| Formula | Space group | Case | Functional | Remark | Result |
|---|---|---|---|---|---|
| In₅N₄As | I4̄m2 | - | HSE12s | - | calculated energy gap 0.00 eV |
| VMoP₂ | P3̄m1 | - | optB88-vdW | - | volume 14.1 Å^3/atom |
| TlPbI₃ | R3̄ | - | HISS | doubtful | conduction-band effective mass 0.60 m0 |
| SbNTe | P2₁/c | +1% biaxial strain in the (001) plane | rVV10 | without LO-TO splitting | ω_max(Γ) 2290 cm-1 |
| HgAsAlSeTe₃ | P1 | - | HSE | - | calculated energy gap 1.57 eV |
| CdZnTe2 | Pmc21 | - | r²SCAN | - | unit cell dimension a 4.451 Å; b 7.769 Å; unit-cell parameter c 7.355 Å; D_calc 5.654 g/cm3; mean nearest-neighbour (NN) spacing 2.696 Å; minimum first-shell distance around Zn 2.646 Å |
| MnFe₂Pt₃ | P4/mmm | - | HSE | not the ground state; doubtful: the result may have an error that comes from the set-up or the analysis | lowest ω_opt(Γ) (< 0 if imaginary) -438.1 cm-1 |
| Ba₂CuO₂F | R3̄m | - | GGA-PBEsol | - | calculated E_g (direct) 2.252 eV |
| Rb2NbSeBr3F2 | Fmm2 | - | HSE | - | volume 31.8 Å^3/atom |
| Ni₃Sb | Pm3̄m | - | GGA-PBEsol | - | electrical resistivity at 300 K 27.7 uOhm cm |
| Ga₃NAs₂ | I4̄m2 | +1.5% biaxial strain in the (001) plane | r²SCAN | - | calculated energy gap 0.00 eV |
| ZrTiNbN₃ | P3m1 | - | HSE | - | volume 10.6 Å^3/atom |